Simulation summary

K2NiF4-type Ca2GeO4 [I4/mmm], N on O's site, site 4c at 0 0.5 0, in the growth that favours it most; r²SCAN with HSE06 band edges (remark: further charges may be stable); formation energy with Fermi level in mid gap 2.32 eV